Simulation summary

At the ωB97M-V//r²SCAN+rVV10 level, AlCl3 adsorbed on methylated amorphous SiO2 (a model of SiOCH), with 2.8 Si-CH3 and 1.4 OH per nm² (1.45 nm² cell) (remark: not checked against measurements; one patch of a glass that a learned potential made; the slab may have a lower form) shows an adsorption energy for molecular (undissociated) adsorption, negative if favorable of -1.46 eV.

At the optB88-vdW//r²SCAN+rVV10 level, (cyclopentadienyl)tris(dimethylamido)hafnium adsorbed on a full inhibitor layer of butyltrihydroxysilane (bound by Si(nBu)(OH)3 + NH2* → SiC4H11O3* + NH3; 3.4 per nm²), less one molecule per cell, on amorphous Si3N4 with 4.3 NH2 and 4.3 NH per nm² (1.16 nm² cell) (remark: not checked against measurements; one patch of a glass that a learned potential made; the reference layer relaxed to a lower form; the slab has a lower form) shows an adsorption energy for molecular (undissociated) adsorption, negative if favorable of -1.55 eV.

At the optB88-vdW//r²SCAN+rVV10 level, tetrakis(dimethylamido)molybdenum adsorbed on bare W(110) (1.13 nm² cell) (remark: not checked against measurements; a lower, reacted state exists; the adsorbed molecule has a nearly broken bond) shows an adsorption energy for molecular (undissociated) adsorption, negative if favorable of -4.21 eV.

According to r²SCAN+rVV10, phenylphosphonic acid adsorbed on clean TiN (100) facet (A = 1.16 nm² per cell) (remark: not checked against measurements) has an adsorption energy for molecular (undissociated) adsorption, negative if favorable of -2.18 eV.

According to optB88-vdW//r²SCAN+rVV10, dicarbonyl(cyclopentadienyl)(ethyl)ruthenium adsorbed on a full inhibitor layer of aniline (bound by aniline → C6H6N* + ½ H2; 1.9 per nm²) on bare Ru(0001) (1.57 nm² cell) (remark: not checked against measurements) has an adsorption energy for molecular (undissociated) adsorption, negative if favorable of -1.44 eV.